Simulation summary

charge-compensated Al/Ce co-doped polar orthorhombic HfO2 (Pca2_1) with Al on 6.25% and Ce on 3.12% of cation sites and vacancies on 1.56% of O sites, stress-free, single Hf29Al2CeO63 special quasirandom structure, lowest-barrier path found without constraints for polarization reversal in 32 formula units by HSE06 on r2SCAN+rVV10 geometries → theoretical energy band gap (at the transition state) 3.85 eV
3-layer WS2 with AbA BcB CaC stacking, sites labeled bottom to top, uppercase for anions, external vertical field D/ε0, upward taken as positive, frozen geometry, potential in the vacuum above minus that below, external linear potential removed by rev-vdW-DF2 (remark: not checked against measurements) → ΔV at D/ε0 = 2 V/nm 2996.2 mV
O vacancy in the vicinity of the a-SiO2/a-Al2O3 interface, 0.9 Å into the amorphous SiO2 from interface 1, total charge 0, reaction: Si-Si + H2 → Si-H + H-Si by r2SCAN+rVV10 (remark: one path at one site in one model; not checked against measurements) → energy of the reaction-path starting point relative to the neutral site and H2 at infinite separation -0.10 eV, relative energy of the transition state (zero: separated neutral site and H2 gas molecule) 2.56 eV, relative energy of the final state (zero: separated neutral site and H2 gas molecule) 0.78 eV
Cu (Fm-3m), Ru-C pair (Ru on Cu's site and interstitial C), separated by 3.10 Å, 3 host atoms adjacent to both, 6 Cu around C, 108-site supercell by DFT-r2SCAN (remark: not checked against measurements; may not be converged with the k-mesh) → Eb (positive if bound) -0.026 eV
gaseous GeFI, name: fluoroiodogermylene by r2SCAN-D4//ωB97X-D3(BJ) (remark: not checked against measurements; probably a little low, as the bonds to iodine come out too short) → vertical electron affinity (VEA) 1.24 eV, anion vertical detachment energy 1.60 eV
gaseous RuEt⁻, triplet, anion of: ethylruthenium by ωB97M-V//ωB97X-D3(BJ) (remark: spin-contaminated) → ΔE_elec (quintet − triplet) 0.42 eV
reaction Ru(chd)(CO)3(g) + 6 AlH3(N(CH3)3)(g) → RuAl6(s) + C6H6(g) + 6 N(CH3)3(g) + 3 CO(g) + 10 H2(g), chd: 1,3-cyclohexadiene by optB88-vdW//rev-vdW-DF2 (remark: this method missed its lab check, putting depositions too far uphill) → electronic energy of reaction 1.50 eV, Gibbs reaction energy at 200 °C, all gases at 1 bar each -6.95 eV, Gibbs reaction energy at 300 °C, all gases at 1 bar each -8.54 eV, Gibbs reaction energy at 400 °C, all gases at 1 bar each -10.15 eV
Mo(110) (clean surface), MoCl5 adsorbed on a full inhibitor layer of benzaldehyde (bound by benzaldehyde → C7H5O* + ½ H2; 2.0 per nm²), 10 Pa gas pressure, 1.54 nm² cell by transition-state theory on r2SCAN+rVV10 (remark: not checked against measurements; with estimated vibrations) → log10(θ) at adsorption-desorption equilibrium for the intact molecule, 400 °C, reactions ignored 0.0
In-Ga-Zn oxide (amorphous, 1:4:1 metal atomic ratio), O atom (bonded to 2 Ga and 1 Zn at 1.83 to 2.07 Å), pristine structure from quench run 1 by HSE06 on r2SCAN geometries (remark: such values missed their lab check; a learned potential made the glass) → ¹⁷O quadrupolar coupling constant C_Q 4.91 MHz
P42/nmc-phase Hf0.5Zr0.5O2 whose cation sites are 6.25% Gd and whose O sites are 1.56% vacant, the vacancies compensating the dopant, εxx = εyy = -1% referred to the polar phase's (001) plane, this phase's own lowest-energy orientation, one SQS realization, Hf15Zr15Gd2O63 by DFT-PBEsol (remark: the same calculation in r2SCAN+rVV10 missed its lab check; the tetragonal cell is distorted, and is tetragonal only on average) → direction-averaged clamped-strain static permittivity 32.3, through-thickness static dielectric constant κ at constant strain, for a film with its fourfold axis along the normal 23.1, smallest eigenvalue of the static εr tensor at zero strain change 22.9, ε2^S (static, ε1^S ≤ ε2^S ≤ ε3^S, principal values) 35.1, largest principal static relative permittivity ε^S 38.9
fourth transition state in the aqueous cleavage of the Al-O bond of Al(OH)2(H2O)-OSi(OH)3 (a cluster model of a silicate of Al) by H2O2 (keeping its O-O bond), 3 further explicit waters, etchant at 1 mol/L, a path on which the metal first binds the new group; at this point: Al-O breaks by ωB97M-V/SMD//B3LYP-D4 → Al-O WBO (bond to leaving group) 0.14, charge of the central Al in Knizia's intrinsic atomic orbital scheme 1.51 e, intrinsic atomic orbital (IAO) charge of the departing oxygen -0.88 e
In-Ga-Zn oxide (amorphous, 3:1:2 metal atomic ratio), O atom (bonded to 2 Ga and 2 Zn; 3.07 Å from the defect) at an O vacancy (charge 0; the missing O was bonded to 2 In and 1 Ga; nearest metals In at 1.7 Å, In at 2.3 Å, Ga at 2.4 Å, Ga at 3.1 Å and Zn at 3.5 Å) by DFT-r2SCAN (remark: not checked against measurements; a learned potential made the glass; it may ionize in a larger cell; with the core hole its sign may differ) → O 1s BE shift (initial state only) vs. mean O BE of the defect-free film 0.44 eV, initial-state chemical shift of the O 1s XPS binding energy from the same atom's defect-free value 0.02 eV
gaseous C4H2, name: butadiyne by ωB97X-D3(BJ) → Hirshfeld charge per CH group 0.04 e, Hirshfeld charge on each C atom that bears no H -0.04 e
C vacancy with 3 N in place of 3 Si beside it near the interface of SiO2 on the polar faces of 4H-SiC, in the 4H-SiC, 3.8 Å away from interface 1 with SiO2, Si face (0001) by DFT-HSE06 (remark: one site in one model) → net magnetic moment (spin only) in charge state -2 1 Bohr magnetons, maximum Hirshfeld spin moment on a single atom (C), charge state -2 0.60 Bohr magnetons
otherwise H-covered 4H-SiC(000-1) with bilayer steps, reaction NH3(g) → NH2* + H* (dissociative adsorption; NH2 goes to the Si atom and H to the C atom) at an atom of a step's edge and a top atom bonded to it (bare Si and bare C), 2.62 nm² cell by transition-state theory on r2SCAN+rVV10 (remark: this method missed its lab check on barriers) → common logarithm of the barrier-crossing frequency per free site, in s⁻¹, from the gas at 1 Torr and 1600 °C 4.7, common logarithm of the rate constant in s⁻¹ for the adsorbed reactant to cross the barrier at 1100 °C 11.4, common logarithm of the rate constant in s⁻¹ for the adsorbed reactant to cross the barrier at 1350 °C 11.6, common logarithm of the rate constant in s⁻¹ for the adsorbed reactant to cross the barrier at 1600 °C 11.8
diamond cubic Si (Fd-3m), Rh on Si's site, net spin 0 μB at charge +1 and 1 μB at charge 0 by DFT-r2SCAN (remark: the carrier changes its orbital on the way; such barriers missed their lab check, and real ones can be far lower) → Marcus barrier for valence-band hole capture by the 0 charge state 0.21 eV
pristine (100) surface of TiN, HfCl4 adsorbed on a full inhibitor layer of ethanol (bound by EtOH → C2H5O* + ½ H2; 6.7 per nm²), less one molecule per cell,, lateral cell area: 1.78 nm² by transition-state theory on r2SCAN+rVV10 (remark: not checked against measurements; it binds more strongly between the inhibitors; with estimated vibrations) → activation energy for molecular desorption from the Arrhenius equation at 250 °C 0.42 eV, log10 of the frequency factor for molecular desorption in s⁻¹ at 250 °C 16.5, log10(k_des/s⁻¹) for molecular desorption at 150 °C 11.4, log10(k_des/s⁻¹) for molecular desorption at 250 °C 12.4, log10(k_des/s⁻¹) for molecular desorption at 350 °C 13.0
bare Ir(111), C atom (bonded to 3 F and C; C-F 1.34 to 1.35 Å, C-C 1.52 Å) of intact adsorbed hexafluoroacetylacetone (enol), coverage 0.98 per nm² by r2SCAN on r2SCAN+rVV10 geometries → ground-state q_Bader(C) 1.86 e, Bader charge of C with the core hole (hole charge included) 0.84 e, Bader electrons gained by the adsorbate upon core-hole creation (overestimates the charge transfer) 0.62
amorphous indium-zinc oxide (1:3 In:Zn), O atom (bonded to 1 In and 3 Zn; 3.84 Å from the defect) at interstitial H (charge -1; as a hydroxyl; nearest metals Zn at 2.2 Å, Zn at 2.4 Å, Zn at 2.4 Å, Zn at 2.4 Å and Zn at 2.4 Å) by HSE06 on r2SCAN geometries (remark: such values missed their lab check; a learned potential made the glass; it may ionize in a larger cell; metals trap two of the electrons, and in HSE06 such forms are almost never as stable as charge +1) → ¹⁷O quadrupolar coupling constant C_Q -2.04 MHz
one Cr atom on suspended single-layer 1H-NbS2 with two vertically aligned S vacancies, one per face by r2SCAN+rVV10 on rev-vdW-DF2 geometries (remark: this method missed its lab check; noisy, as this method makes the sheet falsely magnetic; a lower state that displaces an atom of the sheet isn't counted) → Eb at the lowest-energy site, relative to the free atom (positive = bound) 3.24 eV, most favourable site energy, adatom on the perfect sheet taken as zero 0.17 eV
Si–N bond cleavage by aqueous OH⁻ in the silicon nitride cluster model Si(NH2)2F-NHSiH3, no further explicit waters, etchant at 1 mol/L, associative path by ωB97M-V/SMD//B3LYP-D4 (remark: this method missed its lab check; with so few waters the separated reactants lie too high, so the etchant seems too reactive; ωB97M-V's Si-N barriers are far below those from measured etch rates) → ΔG‡(25 °C, largest rise from reactants or any earlier minimum) 73.5 kJ/mol, base-10 logarithm of the per-bond Eyring rate in s⁻¹ at 25 °C and an etchant concentration of 1 mol L⁻¹ -0.1
clean (010) face of orthorhombic NiSi (Pnma, shortest axis b), O atom (bonded to C, and to Si of the surface) of intact adsorbed CF3COOH, areal coverage of 0.89 per square nanometer by RPBE ΔSCF on r2SCAN+rVV10 geometries (remark: not checked against measurements; the thin slab distorts; the surface is metastable, as it has a lower form; at best metastable, as a reacted form is lower) → O 1s XPS chemical shift referenced to O bonded to C in the free CF3COOH molecule after addition of the adsorbate-free surface's work function -2.90 eV
B33 TiNi, r2SCAN-relaxed structure, a < c < b by PBEsol + Boltzmann transport with a constant mean free path (remark: the same calculation in r2SCAN missed its lab check) → weak-field ordinary Hall coefficient at 295 K with the magnetic field along the a axis -4.31 ×10⁻¹⁰ m³/C, initial slope dρ_H/dB of the ordinary Hall resistivity for B ∥ b at 295 K (negative if electron-like) 4.88 ×10⁻¹⁰ m³/C, low-field ordinary Hall coefficient RH at 295 K for B ∥ c -3.71 ×10⁻¹⁰ m³/C, orientation-averaged normal Hall coefficient at 295 K (low field, negative for n-type conduction) -1.05 ×10⁻¹⁰ m³/C
amorphous gallium-zinc oxide (1:2 Ga:Zn), Ga atom (bonded to 4 O; to 5 O without the defect; 2.09 Å from the defect) at an O vacancy (charge +2; the missing O was bonded to 1 Ga and 3 Zn; nearest metals Ga at 2.1 Å, Zn at 2.2 Å, Zn at 2.4 Å, Zn at 3.1 Å and Zn at 3.1 Å) by LAK on r2SCAN geometries (remark: such values missed their lab check; a learned potential made the glass) → C_Q (e²qQ/h) of ⁷¹Ga 18.3 MHz
CoAl (Pm-3m), free-standing 0.42 nm diameter [111] nanowire, 6 atoms per repeat, as Al3Co3 by DFT-PBEsol → maximum magnetic moment per atomic site 1.04 Bohr magnetons, min. on-site moment μ_min (negative if antiparallel to μ_max) -0.04 Bohr magnetons, summed site magnetic moments Σm_i per 6-atom cell 3.00 Bohr magnetons
monoclinic HfO2 (P21/c), interstitial Hf, in its lowest form at each charge by DFT-r2SCAN (remark: not checked against measurements) → relaxation volume in charge state +2 with the Fermi level at the valence band maximum 15.0 Å^3, trace of the relaxation volume tensor for q = +2, EF at the CBM 16.8 Å^3, strain derivative of the defect formation energy, dE_f/dε, for biaxial tension in the (001) plane, q = +2, EF at the VBM -168 meV/%, slope of defect formation energy vs. tensile strain, uniaxial stress along [100], charge +2, Fermi level at the valence band edge -5 meV/%
chain-C6(ad) → CCCC(ad) + C2(ad) on the Si termination of NbSi2(10-12), chain-C6: a chain of bare carbon atoms by r2SCAN+rVV10//rev-vdW-DF2 (remark: not checked against measurements) → reaction energy for separately adsorbed reactants and products -0.23 eV
the gas-phase reaction In(SiMe3)Cl2 → InCl2 + SiMe3 by a collision-limit estimate on ωB97M(2)//PBE0-D3(BJ) (remark: not checked against measurements) → upper bound on log10(k∞/s⁻¹) at 200 °C -12.7, upper bound on log10(k∞/s⁻¹) at 300 °C -7.3, upper bound on log10(k∞/s⁻¹) at 400 °C -3.5
amorphous InGaZnO4 (cooled at 270 K/ps), Ga atom (neighbours O at 1.83, 1.87, 1.89 and 1.91 Å; nearest metal In at 2.79 Å; 3.52 Å from the defect) at interstitial H (charge +1; as a hydroxyl; nearest metals In at 2.7 Å, Zn at 2.8 Å, In at 2.8 Å, In at 3.1 Å and In at 3.1 Å) by HSE06 ΔSCF on r2SCAN geometries (remark: not checked against measurements; a learned potential made the glass; includes a lasting rearrangement of the glass; without the cell's charged background, about 0.2 eV higher per unit of positive charge) → Ga 2p chemical shift in binding energy, referenced to the average of all Ga sites in the defect-free film 0.65 eV
amorphous In-Ga-Zn oxide (In:Ga:Zn = 5:1:6), O atom (neighbours In at 2.09 Å (which has 6 O), In at 2.14 Å (4 O), In at 2.19 Å (6 O), In at 2.38 Å (6 O); 3.1 Å from the defect) at an O vacancy (charge +1; the missing O was bonded to 4 In; nearest metals In at 1.7 Å, In at 2.2 Å, In at 2.3 Å, In at 2.4 Å and Zn at 3.7 Å) by LAK on r2SCAN geometries (remark: a learned potential made the glass; it may ionize in a larger cell; this form is never the stable one in HSE06) → s-orbital spin population in the atom's PAW sphere 0.005 electrons, p-orbital spin population in the atom's PAW sphere 0.037 electrons
reaction SiH2F(a) → SiH2(a) + F(a) on PtSi(011), Si termination, b < a < c axis convention by rev-vdW-DF2 → d(F–Si) at the transition state for the bond being cleaved 2.20 Å, magnitude of the TS imaginary frequency with the slab atoms held fixed 112 cm^-1, total net Bader charge of the adsorbed species in the TS geometry -0.15 e, ΔE_ZPE‡ for the forward reaction -0.03 eV
ZnO, Ga_Zn–V_Zn center, charge 0, spin 1/2, about C1 symmetry, nucleus: O with 4 Zn at 1.96 to 1.99 Å, 3.01 Å from the atom with the most spin, the lower in isotropic coupling's size of 2 such by DFT-HSE06 → principal component of A(¹⁷O) with the smallest absolute value 1.48 MHz, ¹⁷O A-tensor eigenvalue of intermediate magnitude 1.54 MHz, oxygen-17 hyperfine interaction tensor eigenvalue farthest from zero -15.6 MHz, A_iso^core(¹⁷O) 4.73 MHz